Relaxed structures from a DFT study of interstitial Ca at the perfect screw dislocation in Si (Fd-3m)

They can include metastable forms and reference structures, such as a clean host or a free molecule. Learned potentials proposed many of the starting structures, and made any amorphous part.

The defect in the dipole's cell (CaSi576, charge +1, net moment 1 μB), relaxed in r2SCAN:
577
Lattice="20.3435 -18.8596 1.9249 19.8426 18.8596 -1.9245 0 0 15.3992" pbc="T T T"
Si 28.888 9.818 -0.96
Si 13.289 8.954 -0.679
Si 26.652 9.083 -0.735
Si 13.281 6.601 -0.619
Si 24.41 13.015 -0.579
Si 17.76 5.878 -0.459
Si 24.43 5.933 -0.528
Si 19.971 9.042 -0.492
Si 15.507 9.765 -0.549
Si 22.192 9.848 -0.536
Si 15.513 12.121 -0.518
Si 22.189 12.206 -0.485
Si 19.977 6.686 -0.449
Si 17.728 12.93 -0.443
Si 17.787 3.523 -0.318
Si 17.714 15.284 -0.312
Si 19.922 16.105 -0.293
Si 19.864 18.457 -0.054
Si 13.568 -0.453 0.049
Si 15.732 0.363 -0.027
Si 22.255 0.418 -0.041
Si 39.076 0.389 -0.001
Si 5.602 0.443 0.078
Si 28.764 0.541 0.299
Si 24.631 -3.509 0.405
Si 13.503 -2.811 0.36
Si 5.488 2.787 0.357
Si 34.531 3.476 0.385
Si 32.312 2.656 0.507
Si 11.318 -3.701 0.643
Si 26.852 -2.702 0.554
Si 7.719 3.508 0.609
Si 11.306 -6.02 0.716
Si 7.71 5.882 0.706
Si 30.01 6.676 0.839
Si 29.144 -9.046 0.925
Si 29.147 -6.684 0.85
Si 30.02 9.034 0.916
Si 9.054 -6.683 1.041
Si 9.927 9.01 0.978
Si 9.926 6.647 1.055
Si 31.374 -5.949 1.193
Si 27.746 3.689 1.229
Si 27.759 6.01 1.162
Si 12.164 9.747 1.203
Si 25.538 9.866 1.232
Si 31.381 -3.59 1.297
Si 25.542 12.226 1.297
Si 6.763 -2.663 1.376
Si 12.203 2.677 1.353
Si 14.411 5.839 1.352
Si 16.631 6.644 1.443
Si 23.315 6.714 1.405
Si 16.627 9 1.394
Si 23.315 9.071 1.372
Si 18.847 9.806 1.435
Si 14.389 12.9 1.394
Si 4.544 -3.483 1.497
Si 33.598 -2.812 1.531
Si 25.562 2.798 1.53
Si 14.425 3.483 1.497
Si 21.097 5.909 1.484
Si 18.841 12.161 1.477
Si 21.058 12.969 1.465
Si 10.286 -0.549 1.602
Si 18.908 2.738 1.641
Si 21.118 3.554 1.618
Si 21.031 15.322 1.606
Si 33.543 -0.463 1.795
Si 23.328 -0.379 1.927
Si 2.207 0.419 1.901
Si 12.405 0.353 1.884
Si 18.97 0.388 1.914
Si 25.495 0.439 1.858
Si 35.748 0.362 1.905
Si 16.77 -0.432 1.96
Si 6.678 -0.338 2.026
Si 19.164 -16.12 2.175
Si 21.374 -15.303 2.198
Si 21.272 -3.539 2.214
Si 16.828 -2.784 2.189
Si 21.348 -12.949 2.331
Si 19.086 -6.699 2.34
Si 14.616 -3.589 2.291
Si 23.482 -2.721 2.264
Si 35.669 2.706 2.255
Si 4.364 3.577 2.283
Si 16.883 -12.217 2.37
Si 23.567 -12.147 2.408
Si 16.874 -9.859 2.422
Si 23.564 -9.79 2.442
Si 19.096 -9.055 2.381
Si 14.63 -5.943 2.42
Si 21.304 -5.893 2.352
Si 14.66 -13.021 2.46
Si 25.787 -6.631 2.518
Si 10.154 -2.772 2.51
Si 31.155 3.496 2.542
Si 12.412 -9.088 2.619
Si 25.784 -8.986 2.581
Si 12.415 -6.74 2.628
Si 28.034 -3.503 2.589
Si 28.025 -5.87 2.708
Si 8.813 2.867 2.656
Si 31.152 5.86 2.688
Si 28.787 0.577 2.796
Si 8.712 0.561 2.932
Si 28.89 9.836 2.894
Si 7.934 -5.863 3.032
Si 11.059 5.846 3.048
Si 32.519 -6.764 3.123
Si 28.909 2.884 3.067
Si 26.647 6.745 3.135
Si 26.655 9.095 3.132
Si 7.946 -3.495 3.152
Si 30.26 -2.821 3.202
Si 11.061 3.48 3.186
Si 13.284 6.626 3.237
Si 13.281 8.987 3.174
Si 24.433 5.939 3.325
Si 15.505 9.777 3.304
Si 22.191 9.841 3.314
Si 15.502 12.134 3.334
Si 24.409 13.002 3.265
Si 34.731 -3.606 3.44
Si 17.755 5.87 3.392
Si 19.973 6.679 3.4
Si 19.97 9.035 3.357
Si 22.188 12.198 3.363
Si 17.72 12.939 3.411
Si 3.397 -2.717 3.482
Si 15.563 2.697 3.478
Si 17.777 3.514 3.53
Si 24.447 3.584 3.452
Si 17.695 15.294 3.544
Si 36.938 -2.788 3.551
Si 22.237 2.773 3.562
Si 19.907 16.108 3.566
Si 26.766 -0.332 3.731
Si 3.245 -0.377 3.818
Si 36.915 -0.434 3.774
Si 15.6 0.356 3.836
Si 22.278 0.423 3.834
Si 32.539 0.378 3.794
Si 39.111 0.389 3.829
Si 19.845 18.458 3.828
Si 13.377 -0.459 3.934
Si 20.092 -0.401 3.861
Si 5.41 0.438 3.897
Si 30.434 -0.582 3.976
Si 22.499 -16.091 4.097
Si 18.041 -15.34 4.133
Si 17.949 -3.568 4.129
Si 20.159 -2.752 4.11
Si 24.634 -3.484 4.248
Si 13.489 -2.803 4.21
Si 5.474 2.796 4.209
Si 34.533 3.497 4.237
Si 18.011 -12.983 4.273
Si 24.688 -12.929 4.335
Si 20.231 -12.176 4.266
Si 20.221 -9.819 4.308
Si 15.754 -6.724 4.332
Si 22.437 -6.656 4.302
Si 17.972 -5.922 4.258
Si 13.541 -12.235 4.429
Si 15.758 -9.08 4.362
Si 22.444 -9.015 4.352
Si 24.66 -5.847 4.398
Si 26.853 -2.659 4.363
Si 32.312 2.694 4.366
Si 26.911 -12.15 4.508
Si 13.539 -9.883 4.497
Si 26.91 -9.795 4.522
Si 11.257 -3.524 4.457
Si 7.658 3.685 4.495
Si 11.265 -5.897 4.552
Si 7.669 6.003 4.571
Si 29.147 -6.688 4.697
Si 30.016 6.669 4.676
Si 29.14 -9.046 4.771
Si 9.927 9.022 4.827
Si 30.019 9.028 4.758
Si 9.05 -6.662 4.899
Si 9.921 6.664 4.899
Si 31.398 -6.024 5.026
Si 27.787 5.936 5.007
Si 31.424 -3.701 5.099
Si 27.783 3.582 5.069
Si 12.159 9.765 5.074
Si 25.53 9.875 5.087
Si 6.774 -2.695 5.197
Si 12.213 2.647 5.23
Si 14.409 5.828 5.199
Si 16.628 8.998 5.242
Si 23.312 9.07 5.224
Si 25.531 12.228 5.154
Si 4.553 -3.501 5.338
Si 21.095 5.909 5.333
Si 16.63 6.64 5.294
Si 23.312 6.713 5.256
Si 18.849 9.805 5.283
Si 18.846 12.162 5.323
Si 14.383 12.912 5.256
Si 21.065 12.972 5.313
Si 33.611 -2.824 5.363
Si 25.575 2.798 5.376
Si 14.432 3.466 5.35
Si 8.692 0.532 5.452
Si 18.905 2.738 5.487
Si 21.115 3.555 5.465
Si 21.042 15.329 5.45
Si 33.717 -0.467 5.599
Si 6.573 -0.371 5.731
Si 18.967 0.387 5.736
Si 35.864 0.373 5.745
Si 25.668 0.452 5.666
Si 16.778 -0.434 5.761
Si 23.448 -0.364 5.76
Si 2.206 0.417 5.805
Si 12.299 0.323 5.88
Si 19.174 -16.121 6.019
Si 21.384 -15.309 6.045
Si 16.824 -2.784 6.029
Si 14.614 -3.592 6.136
Si 21.289 -3.526 6.067
Si 23.505 -2.706 6.119
Si 35.684 2.71 6.094
Si 4.36 3.575 6.139
Si 21.357 -12.954 6.179
Si 16.887 -12.206 6.221
Si 19.101 -9.046 6.233
Si 19.093 -6.691 6.193
Si 21.313 -5.882 6.204
Si 14.665 -13.006 6.318
Si 23.575 -12.151 6.258
Si 16.879 -9.849 6.274
Si 23.566 -9.794 6.291
Si 14.631 -5.945 6.26
Si 12.408 -9.082 6.44
Si 25.793 -9.011 6.424
Si 12.408 -6.726 6.429
Si 25.786 -6.647 6.362
Si 28.002 -3.49 6.406
Si 30.361 -0.502 6.419
Si 8.822 2.754 6.362
Si 31.136 3.514 6.395
Si 28.012 -5.861 6.546
Si 10.164 -2.882 6.504
Si 31.139 5.876 6.541
Si 28.889 9.817 6.741
Si 10.266 -0.578 6.783
Si 7.917 -5.861 6.892
Si 30.247 -2.84 6.911
Si 11.041 5.843 6.889
Si 32.51 -6.74 7.001
Si 7.917 -3.496 7.032
Si 28.909 2.849 6.975
Si 11.029 3.476 7.007
Si 26.649 6.729 6.959
Si 13.286 8.961 7.016
Si 26.655 9.077 6.967
Si 13.279 6.605 7.078
Si 24.413 13.011 7.124
Si 17.763 5.876 7.242
Si 24.434 5.931 7.169
Si 19.974 9.04 7.208
Si 15.504 9.771 7.151
Si 22.195 9.846 7.165
Si 15.506 12.129 7.181
Si 22.191 12.204 7.216
Si 34.703 -3.592 7.302
Si 3.417 -2.718 7.324
Si 15.58 2.703 7.335
Si 24.447 3.577 7.298
Si 19.98 6.684 7.252
Si 17.724 12.933 7.257
Si 36.917 -2.785 7.416
Si 32.486 0.412 7.414
Si 22.236 2.77 7.405
Si 17.789 3.522 7.383
Si 17.704 15.288 7.387
Si 19.915 16.106 7.407
Si 22.286 0.418 7.643
Si 13.569 -0.453 7.75
Si 3.378 -0.375 7.678
Si 20.08 -0.401 7.692
Si 36.885 -0.434 7.667
Si 26.678 -0.347 7.702
Si 15.733 0.362 7.674
Si 39.073 0.39 7.704
Si 28.768 0.654 7.717
Si 19.856 18.457 7.651
Si 5.601 0.442 7.78
Si 22.492 -16.09 7.959
Si 18.051 -15.332 7.977
Si 17.942 -3.562 7.975
Si 20.154 -2.75 7.954
Si 18.017 -12.978 8.12
Si 20.235 -12.174 8.111
Si 17.966 -5.918 8.107
Si 24.648 -3.492 8.104
Si 13.503 -2.812 8.06
Si 5.487 2.786 8.057
Si 34.533 3.487 8.075
Si 24.689 -12.93 8.195
Si 20.225 -9.818 8.156
Si 15.754 -9.075 8.213
Si 22.446 -9.014 8.2
Si 15.747 -6.72 8.183
Si 22.439 -6.657 8.151
Si 24.663 -5.854 8.246
Si 26.873 -2.675 8.242
Si 32.304 2.689 8.187
Si 13.529 -12.216 8.279
Si 13.526 -9.854 8.344
Si 11.318 -3.701 8.343
Si 7.719 3.508 8.308
Si 26.904 -12.131 8.407
Si 26.903 -9.781 8.4
Si 11.306 -6.02 8.417
Si 7.709 5.882 8.405
Si 29.123 -6.68 8.544
Si 30.01 6.671 8.539
Si 29.139 -9.044 8.623
Si 30.02 9.03 8.618
Si 9.054 -6.684 8.742
Si 9.923 9.012 8.676
Si 9.925 6.648 8.753
Si 31.35 -5.963 8.889
Si 27.754 3.663 8.926
Si 27.763 5.991 8.868
Si 12.161 9.749 8.898
Si 25.544 9.854 8.937
Si 31.341 -3.603 9.025
Si 14.41 5.84 9.048
Si 25.545 12.217 8.999
Si 6.765 -2.663 9.076
Si 12.203 2.677 9.051
Si 16.631 6.644 9.141
Si 23.32 6.71 9.106
Si 16.627 9.001 9.091
Si 23.317 9.067 9.073
Si 18.847 9.806 9.132
Si 14.381 12.915 9.091
Si 4.547 -3.486 9.198
Si 33.572 -2.795 9.231
Ca 30.689 -0.797 9.245
Si 25.563 2.797 9.23
Si 14.425 3.483 9.194
Si 21.102 5.905 9.184
Si 18.841 12.161 9.175
Si 21.058 12.969 9.163
Si 10.286 -0.55 9.303
Si 18.913 2.736 9.34
Si 21.123 3.55 9.317
Si 21.032 15.322 9.302
Si 33.543 -0.42 9.465
Si 23.349 -0.376 9.622
Si 2.202 0.419 9.603
Si 12.404 0.353 9.584
Si 18.983 0.386 9.608
Si 25.523 0.441 9.562
Si 35.754 0.39 9.607
Si 16.778 -0.432 9.657
Si 6.68 -0.339 9.726
Si 19.161 -16.118 9.875
Si 21.372 -15.303 9.899
Si 21.277 -3.537 9.912
Si 16.83 -2.784 9.887
Si 21.347 -12.949 10.031
Si 19.088 -6.697 10.039
Si 14.618 -3.589 9.99
Si 23.488 -2.718 9.963
Si 35.657 2.727 9.959
Si 4.363 3.575 9.983
Si 16.885 -12.213 10.068
Si 23.566 -12.148 10.108
Si 16.875 -9.856 10.121
Si 23.562 -9.791 10.142
Si 19.098 -9.053 10.08
Si 14.63 -5.944 10.119
Si 21.306 -5.891 10.051
Si 14.659 -13.011 10.157
Si 25.777 -6.633 10.22
Si 10.154 -2.773 10.211
Si 12.412 -9.09 10.319
Si 25.781 -8.987 10.282
Si 12.415 -6.741 10.329
Si 28 -3.509 10.308
Si 31.138 3.469 10.253
Si 28.015 -5.877 10.417
Si 8.814 2.867 10.355
Si 31.142 5.841 10.388
Si 8.713 0.562 10.631
Si 28.891 9.829 10.597
Si 7.934 -5.866 10.733
Si 11.059 5.846 10.746
Si 32.514 -6.759 10.825
Si 28.686 0.537 10.778
Si 28.889 2.848 10.791
Si 26.658 6.717 10.85
Si 26.661 9.075 10.839
Si 7.947 -3.497 10.853
Si 11.061 3.481 10.884
Si 13.285 6.626 10.932
Si 13.282 8.985 10.869
Si 24.435 5.934 11.028
Si 15.505 9.779 10.998
Si 22.191 9.839 11.012
Si 15.501 12.137 11.029
Si 24.409 13.001 10.962
Si 30.197 -2.894 11.078
Si 17.755 5.868 11.089
Si 19.974 6.678 11.097
Si 19.97 9.034 11.055
Si 22.188 12.196 11.061
Si 17.72 12.94 11.106
Si 34.71 -3.585 11.151
Si 3.398 -2.717 11.179
Si 15.563 2.697 11.176
Si 17.778 3.512 11.227
Si 24.45 3.579 11.156
Si 17.698 15.295 11.238
Si 36.926 -2.784 11.25
Si 22.24 2.77 11.264
Si 19.909 16.109 11.259
Si 3.246 -0.377 11.517
Si 26.681 -0.365 11.516
Si 36.889 -0.433 11.49
Si 15.603 0.355 11.531
Si 22.287 0.42 11.532
Si 39.093 0.39 11.531
Si 19.843 18.459 11.524
Si 13.379 -0.46 11.631
Si 20.098 -0.402 11.559
Si 32.452 0.349 11.579
Si 5.41 0.437 11.596
Si 22.496 -16.092 11.798
Si 18.037 -15.337 11.834
Si 17.948 -3.57 11.827
Si 20.159 -2.754 11.808
Si 13.489 -2.804 11.909
Si 5.474 2.795 11.908
Si 18.007 -12.982 11.974
Si 24.686 -12.931 12.035
Si 20.228 -12.178 11.966
Si 20.217 -9.822 12.008
Si 15.752 -6.728 12.032
Si 22.429 -6.663 12.003
Si 17.971 -5.925 11.957
Si 24.615 -3.498 11.957
Si 34.513 3.484 11.951
Si 13.532 -12.246 12.131
Si 15.754 -9.085 12.063
Si 22.439 -9.02 12.053
Si 24.649 -5.858 12.104
Si 26.831 -2.687 12.102
Si 30.309 -0.575 12.075
Si 32.285 2.682 12.091
Si 26.909 -12.153 12.208
Si 13.534 -9.891 12.198
Si 26.907 -9.799 12.223
Si 11.258 -3.526 12.157
Si 7.659 3.683 12.195
Si 11.265 -5.9 12.253
Si 7.669 6.002 12.271
Si 29.143 -6.697 12.406
Si 30.011 6.65 12.384
Si 29.138 -9.054 12.473
Si 9.93 9.017 12.529
Si 30.017 9.015 12.46
Si 9.05 -6.667 12.6
Si 9.922 6.66 12.599
Si 31.402 -6.061 12.744
Si 27.791 5.897 12.735
Si 27.795 3.527 12.824
Si 12.166 9.749 12.776
Si 25.529 9.874 12.783
Si 31.445 -3.75 12.889
Si 6.774 -2.695 12.896
Si 12.213 2.647 12.929
Si 14.409 5.829 12.897
Si 16.627 8.999 12.937
Si 23.311 9.069 12.923
Si 25.53 12.228 12.851
Si 4.553 -3.502 13.035
Si 14.432 3.467 13.048
Si 21.093 5.909 13.032
Si 16.63 6.64 12.99
Si 23.311 6.712 12.956
Si 18.849 9.805 12.979
Si 18.846 12.162 13.02
Si 14.39 12.903 12.955
Si 21.065 12.973 13.01
Si 33.614 -2.82 13.095
Si 25.567 2.787 13.086
Si 21.043 15.329 13.146
Si 8.692 0.532 13.151
Si 18.903 2.737 13.186
Si 21.113 3.554 13.165
Si 33.665 -0.464 13.385
Si 6.574 -0.371 13.429
Si 18.965 0.386 13.432
Si 25.61 0.444 13.422
Si 16.776 -0.435 13.458
Si 23.408 -0.375 13.488
Si 2.205 0.418 13.5
Si 35.83 0.363 13.462
Si 12.3 0.322 13.577
Si 19.167 -16.121 13.721
Si 21.379 -15.312 13.744
Si 16.823 -2.785 13.728
Si 14.613 -3.595 13.835
Si 21.276 -3.534 13.77
Si 23.488 -2.718 13.827
Si 35.677 2.703 13.803
Si 4.36 3.574 13.838
Si 21.353 -12.956 13.879
Si 16.879 -12.214 13.923
Si 19.095 -9.053 13.933
Si 19.086 -6.697 13.894
Si 21.305 -5.89 13.905
Si 14.655 -13.017 14.02
Si 23.572 -12.155 13.958
Si 16.873 -9.856 13.974
Si 23.562 -9.8 13.991
Si 14.629 -5.949 13.96
Si 12.404 -9.09 14.141
Si 25.789 -9.02 14.126
Si 12.406 -6.732 14.13
Si 25.779 -6.659 14.065
Si 28.001 -3.52 14.132
Si 8.822 2.753 14.062
Si 31.116 3.481 14.134
Si 10.163 -2.883 14.203
Si 31.132 5.852 14.249
Si 28.007 -5.884 14.26
Si 10.267 -0.578 14.481
Si 30.41 -0.619 14.519
Si 7.917 -5.861 14.591
Si 11.042 5.842 14.59
Si 32.52 -6.764 14.718
Si 7.916 -3.496 14.731
Si 30.251 -2.931 14.698
Si 11.03 3.475 14.707
Si 26.643 6.736 14.657
Si 28.907 2.756 14.759
Si 34.729 -3.604 15.013
Si 3.417 -2.716 15.02
Si 15.578 2.705 15.035
Si 24.441 3.578 15.003
Si 36.934 -2.787 15.113
Si 22.229 2.77 15.107
Si 32.445 0.329 15.287
Si 3.378 -0.374 15.374
Si 20.058 -0.403 15.398
Si 26.65 -0.38 15.424
Si 36.891 -0.437 15.369
Si 22.492 -16.089 15.658
Si 18.044 -15.337 15.68
Si 17.936 -3.566 15.676
Si 20.145 -2.753 15.657
Si 18.013 -12.983 15.82
Si 20.231 -12.179 15.811
Si 17.961 -5.922 15.808
Si 24.689 -12.93 15.895
Si 20.22 -9.824 15.856
Si 15.749 -9.082 15.914
Si 22.441 -9.021 15.9
Si 15.742 -6.725 15.883
Si 22.432 -6.665 15.852
Si 24.654 -5.866 15.948
Si 13.522 -12.23 15.984
Si 13.521 -9.865 16.046
Si 26.905 -12.133 16.107
Si 26.906 -9.783 16.1
